{"compound": "the aqueous cleavage of the Si-O bond of Si(OH)F2-OSi(OH)3 (a cluster model of SiO2) by acid hydrolysis with H3O⁺", "system": "3 further explicit waters, etchant at 1 mol/L, associative path", "method": "ωB97M-V/SMD//B3LYP-D4", "remark": "this method missed its lab check; probably too high, as the hydronium must stay beside the bond", "gas-phase electronic term ΔE‡_gas of the Gibbs energy of activation at 25 °C [kJ mol⁻¹]": 23.0, "solvation part of ΔG_act (continuum model, T = 25 °C) [kJ mol⁻¹]": -14.0, "vibrational zero-point term in the activation Gibbs energy at T = 25 °C [kJ mol⁻¹]": 4.7, "thermal contribution to the activation enthalpy (excluding zero-point energy) at 25 °C [kJ mol⁻¹]": -5.5}
{"compound": "bond-breaking attack by aqueous HF, with HCl present, on the Si–O bond of the low-k SiOCH model cluster Si(OSiH3)(CH3)2–OSiH3", "system": "3 additional explicit water molecules, 1 M preassociated etchant, associative pathway", "method": "ωB97M-V/SMD//B3LYP-D4", "remark": "this method missed its lab check", "gas-phase electronic term ΔE‡_gas of the Gibbs energy of activation at 25 °C [kJ mol⁻¹]": -0.1, "solvation part of ΔG_act (continuum model, T = 25 °C) [kJ mol⁻¹]": 14.6, "vibrational zero-point term in the activation Gibbs energy at T = 25 °C [kJ mol⁻¹]": 5.7, "thermal contribution to the activation enthalpy (excluding zero-point energy) at 25 °C [kJ mol⁻¹]": 0.4, "-TΔS term in the Gibbs free energy barrier at 25 °C [kJ mol⁻¹]": 55.9}
{"compound": "aqueous cleavage of the Ge-O bond of Ge(GeH3)3-OH (a cluster model of germanium) by water", "system": "+3 explicit H2O, pure H2O, associative", "method": "ωB97M-V/SMD//B3LYP-D4", "remark": "this method missed its lab check", "gas-phase electronic term ΔE‡_gas of the Gibbs energy of activation at 25 °C [kJ mol⁻¹]": 77.1, "solvation part of ΔG_act (continuum model, T = 25 °C) [kJ mol⁻¹]": -17.8, "vibrational zero-point term in the activation Gibbs energy at T = 25 °C [kJ mol⁻¹]": 1.0, "thermal contribution to the activation enthalpy (excluding zero-point energy) at 25 °C [kJ mol⁻¹]": -0.6, "-TΔS term in the Gibbs free energy barrier at 25 °C [kJ mol⁻¹]": 47.0}
{"compound": "attack of H3PO4(aq) that breaks the Si–N bond of Si(NH2)3-NH2 (a cluster representing silicon nitride)", "system": "+1 explicit H2O, [etchant] = 1 M, associative route", "method": "ωB97M-V/SMD//B3LYP-D4", "remark": "this method missed its lab check; ωB97M-V's Si-N barriers are far below those from measured etch rates", "gas-phase electronic term ΔE‡_gas of the Gibbs energy of activation at 25 °C [kJ mol⁻¹]": -17.5, "solvation part of ΔG_act (continuum model, T = 25 °C) [kJ mol⁻¹]": 80.2, "vibrational zero-point term in the activation Gibbs energy at T = 25 °C [kJ mol⁻¹]": -17.8, "thermal contribution to the activation enthalpy (excluding zero-point energy) at 25 °C [kJ mol⁻¹]": 5.9, "-TΔS term in the Gibbs free energy barrier at 25 °C [kJ mol⁻¹]": -13.1}
{"compound": "HF-mediated Si-O bond rupture of Si(C(CH3)3)(OH)2-OSiH3 in aqueous solution, a cluster model of a low-dielectric-constant film or silane monolayer", "system": "3 extra explicit H2O, [etchant] = 1 M, associative pathway", "method": "ωB97M-V/SMD//B3LYP-D4", "remark": "this method missed its lab check", "gas-phase electronic term ΔE‡_gas of the Gibbs energy of activation at 25 °C [kJ mol⁻¹]": 20.2, "solvation part of ΔG_act (continuum model, T = 25 °C) [kJ mol⁻¹]": -8.7, "vibrational zero-point term in the activation Gibbs energy at T = 25 °C [kJ mol⁻¹]": 10.1, "thermal contribution to the activation enthalpy (excluding zero-point energy) at 25 °C [kJ mol⁻¹]": -2.3, "-TΔS term in the Gibbs free energy barrier at 25 °C [kJ mol⁻¹]": 56.7}
{"compound": "the aqueous cleavage of the Si-O bond of Si(OH)2F-OSi(OH)3 (a cluster model of SiO2) by water (helped by HF)", "system": "3 further explicit waters, etchant at 1 mol/L, associative path", "method": "ωB97M-V/SMD//B3LYP-D4", "remark": "this method missed its lab check", "gas-phase electronic term ΔE‡_gas of the Gibbs energy of activation at 25 °C [kJ mol⁻¹]": -10.8, "solvation part of ΔG_act (continuum model, T = 25 °C) [kJ mol⁻¹]": -11.6, "vibrational zero-point term in the activation Gibbs energy at T = 25 °C [kJ mol⁻¹]": 15.1, "thermal contribution to the activation enthalpy (excluding zero-point energy) at 25 °C [kJ mol⁻¹]": -9.1, "-TΔS term in the Gibbs free energy barrier at 25 °C [kJ mol⁻¹]": 76.6}
{"compound": "aqueous cleavage of the Si-Si bond of SiH(OSiH3)(SiH3)-SiH3 (a cluster model of silicon's native oxide) by OH⁻ with N(CH3)4⁺", "system": "3 additional explicit water molecules, 1 M preassociated etchant, associative pathway", "method": "ωB97M-V/SMD//B3LYP-D4", "remark": "this method missed its lab check; rough, as its top isn't a saddle", "gas-phase electronic term ΔE‡_gas of the Gibbs energy of activation at 25 °C [kJ mol⁻¹]": -43.2, "solvation part of ΔG_act (continuum model, T = 25 °C) [kJ mol⁻¹]": 13.1, "vibrational zero-point term in the activation Gibbs energy at T = 25 °C [kJ mol⁻¹]": 5.1, "thermal contribution to the activation enthalpy (excluding zero-point energy) at 25 °C [kJ mol⁻¹]": 3.8, "-TΔS term in the Gibbs free energy barrier at 25 °C [kJ mol⁻¹]": 45.5}
{"compound": "the aqueous cleavage of the B-O bond of B(OH)2-OSi(OH)3 (a cluster model of borosilicate glass) by HF", "system": "no further explicit waters, etchant at 1 mol/L, associative path", "method": "ωB97M-V/SMD//B3LYP-D4", "remark": "this method missed its lab check", "gas-phase electronic term ΔE‡_gas of the Gibbs energy of activation at 25 °C [kJ mol⁻¹]": 70.4, "solvation part of ΔG_act (continuum model, T = 25 °C) [kJ mol⁻¹]": -0.3, "vibrational zero-point term in the activation Gibbs energy at T = 25 °C [kJ mol⁻¹]": -0.5, "thermal contribution to the activation enthalpy (excluding zero-point energy) at 25 °C [kJ mol⁻¹]": -3.5, "-TΔS term in the Gibbs free energy barrier at 25 °C [kJ mol⁻¹]": 35.7}
{"compound": "rupture of the Si–N linkage upon H2F3⁻ attack on Si(NH2)2(OH)–N(SiH3)2 (a molecular model of silicon nitride) in aqueous media", "system": "3 extra explicit H2O, [etchant] = 1 M, associative pathway", "method": "ωB97M-V/SMD//B3LYP-D4", "remark": "this method missed its lab check; probably overstates the barrier, as another protonated group would leave first; ωB97M-V's Si-N barriers are far below those from measured etch rates", "gas-phase electronic term ΔE‡_gas of the Gibbs energy of activation at 25 °C [kJ mol⁻¹]": 158.7, "solvation part of ΔG_act (continuum model, T = 25 °C) [kJ mol⁻¹]": -78.9, "vibrational zero-point term in the activation Gibbs energy at T = 25 °C [kJ mol⁻¹]": -2.5, "thermal contribution to the activation enthalpy (excluding zero-point energy) at 25 °C [kJ mol⁻¹]": -1.9, "-TΔS term in the Gibbs free energy barrier at 25 °C [kJ mol⁻¹]": 4.7}
{"compound": "the aqueous cleavage of the Ge-S bond of GeH2(OH)-SGeH3 (a cluster model of GeS2) by water", "system": "3 further explicit waters, in pure water, associative path", "method": "ωB97M-V/SMD//B3LYP-D4", "remark": "this method missed its lab check; rough, as its top isn't a saddle", "gas-phase electronic term ΔE‡_gas of the Gibbs energy of activation at 25 °C [kJ mol⁻¹]": 50.8, "solvation part of ΔG_act (continuum model, T = 25 °C) [kJ mol⁻¹]": -10.6, "vibrational zero-point term in the activation Gibbs energy at T = 25 °C [kJ mol⁻¹]": 5.3, "thermal contribution to the activation enthalpy (excluding zero-point energy) at 25 °C [kJ mol⁻¹]": -3.2}
{"compound": "aqueous cleavage of the Si-O bond of Si(CH=CH2)(CH3)2-OSiH3 (a cluster model of a silylated oxide or low-k film) by HF with H3O⁺", "system": "3 additional explicit water molecules, 1 M preassociated etchant, direct pathway without adduct formation", "method": "ωB97M-V/SMD//B3LYP-D4", "remark": "this method missed its lab check", "gas-phase electronic term ΔE‡_gas of the Gibbs energy of activation at 25 °C [kJ mol⁻¹]": -39.8, "solvation part of ΔG_act (continuum model, T = 25 °C) [kJ mol⁻¹]": 57.1, "vibrational zero-point term in the activation Gibbs energy at T = 25 °C [kJ mol⁻¹]": 6.2, "thermal contribution to the activation enthalpy (excluding zero-point energy) at 25 °C [kJ mol⁻¹]": 0.4, "-TΔS term in the Gibbs free energy barrier at 25 °C [kJ mol⁻¹]": 55.1}
{"compound": "H3PO4-assisted hydrolysis of the Si–O bond in the silicon oxynitride cluster model SiF3-OSi(NH2)3 in aqueous solution", "system": "3 extra explicit H2O, [etchant] = 1 M, associative pathway", "method": "ωB97M-V/SMD//B3LYP-D4", "remark": "this method missed its lab check; another of the molecules may react from a side branch more easily", "gas-phase electronic term ΔE‡_gas of the Gibbs energy of activation at 25 °C [kJ mol⁻¹]": 27.7, "solvation part of ΔG_act (continuum model, T = 25 °C) [kJ mol⁻¹]": 15.9, "vibrational zero-point term in the activation Gibbs energy at T = 25 °C [kJ mol⁻¹]": -8.9, "thermal contribution to the activation enthalpy (excluding zero-point energy) at 25 °C [kJ mol⁻¹]": -5.7, "-TΔS term in the Gibbs free energy barrier at 25 °C [kJ mol⁻¹]": 12.0}
{"compound": "aqueous cleavage of the Si-O bond of Si(CH2Cl)(CH3)2-OSiH3 (a cluster model of a silylated oxide or low-k film) by water (helped by H3PO4)", "system": "3 more waters included explicitly, 1 mol dm⁻³ etchant, proceeds directly with no adduct", "method": "ωB97M-V/SMD//B3LYP-D4", "remark": "this method missed its lab check", "gas-phase electronic term ΔE‡_gas of the Gibbs energy of activation at 25 °C [kJ mol⁻¹]": 82.4, "solvation part of ΔG_act (continuum model, T = 25 °C) [kJ mol⁻¹]": -33.0, "vibrational zero-point term in the activation Gibbs energy at T = 25 °C [kJ mol⁻¹]": -0.6, "thermal contribution to the activation enthalpy (excluding zero-point energy) at 25 °C [kJ mol⁻¹]": 1.5, "-TΔS term in the Gibbs free energy barrier at 25 °C [kJ mol⁻¹]": 53.3}
{"compound": "the aqueous cleavage of the V-O bond of VO(OH)2-OVO(OH)2 (a cluster model of V2O5) by HF", "system": "3 further explicit waters, etchant at 1 mol/L, a path on which the metal first binds the new group", "method": "ωB97M-V/SMD//B3LYP-D4", "remark": "this method missed its lab check; the metal has fewer neighbors than in many solids, so may react far more easily than its film; the metal may hold too few waters; ωB97M-V's barriers on metals are below measured ones; forms with a further bridge, which can be much lower, were left out", "gas-phase electronic term ΔE‡_gas of the Gibbs energy of activation at 25 °C [kJ mol⁻¹]": 7.1, "solvation part of ΔG_act (continuum model, T = 25 °C) [kJ mol⁻¹]": -35.7, "vibrational zero-point term in the activation Gibbs energy at T = 25 °C [kJ mol⁻¹]": 15.4, "thermal contribution to the activation enthalpy (excluding zero-point energy) at 25 °C [kJ mol⁻¹]": -2.3, "-TΔS term in the Gibbs free energy barrier at 25 °C [kJ mol⁻¹]": 59.2}
{"compound": "the aqueous cleavage of the Ge-Ge bond of Ge(GeH3)(OH)2-GeH3 (a cluster model of germanium) by HF", "system": "4 further explicit waters, etchant at 1 mol/L, associative path", "method": "ωB97M-V/SMD//B3LYP-D4", "remark": "this method missed its lab check; ωB97M-V's barriers for Ge and SiGe are far above those from measured etch rates", "gas-phase electronic term ΔE‡_gas of the Gibbs energy of activation at 25 °C [kJ mol⁻¹]": 48.4, "solvation part of ΔG_act (continuum model, T = 25 °C) [kJ mol⁻¹]": 9.5, "vibrational zero-point term in the activation Gibbs energy at T = 25 °C [kJ mol⁻¹]": 10.5, "thermal contribution to the activation enthalpy (excluding zero-point energy) at 25 °C [kJ mol⁻¹]": -4.4, "-TΔS term in the Gibbs free energy barrier at 25 °C [kJ mol⁻¹]": 65.6}
{"compound": "reaction in which H2O2 oxidizes the Si-Si bond of the silicon model cluster Si(SiH3)F2-SiH3 in water", "system": "6 extra explicit H2O, [etchant] = 1 M, multistep oxidation pathway", "method": "ωB97M-V/SMD//B3LYP-D4", "remark": "this method missed its lab check", "gas-phase electronic term ΔE‡_gas of the Gibbs energy of activation at 25 °C [kJ mol⁻¹]": 28.3, "solvation part of ΔG_act (continuum model, T = 25 °C) [kJ mol⁻¹]": -21.5, "vibrational zero-point term in the activation Gibbs energy at T = 25 °C [kJ mol⁻¹]": 0.8, "thermal contribution to the activation enthalpy (excluding zero-point energy) at 25 °C [kJ mol⁻¹]": -1.8, "-TΔS term in the Gibbs free energy barrier at 25 °C [kJ mol⁻¹]": 58.4}